r2SCAN run on gallium(III) phosphide (GaP), phosphorus on the gallium site, in its lowest form at each charge (remark: not checked against measurements) finished: relaxation volume (charge +1, Fermi level at the valence band top) = 0.8 Å³, relaxation volume (charge +1, Fermi level at the conduction band bottom) = -2.2 Å³, slope of the formation energy with tensile biaxial strain in the (001) plane (charge +1, Fermi level at the valence band top) = -5 meV/%, slope of the formation energy with tensile strain under uniaxial stress along [110] (charge +1, Fermi level at the valence band top, minimum over orientations) = -30 meV/%, slope of the formation energy with tensile strain under uniaxial stress along [110] (charge +1, Fermi level at the valence band top, maximum over orientations) = 25 meV/%